r2SCAN+rVV10 gives cubic Bi₄Si₃O₁₂(110) with a tetragonal TaO₂(100) overlayer (remark: this method failed a lab check: work of separation) an interface separation energy of 0.871 J/m2. r2SCAN+rVV10 gives tetragonal Ag₄SiO₄(101) with a rhombohedral Bi₂GeTe₄(0001) overlayer an interface separation energy of 0.731 J/m2, a minimum distance across the interface d_min of 2.70 angstrom and an interfacial dipole energy of -0.501 eV.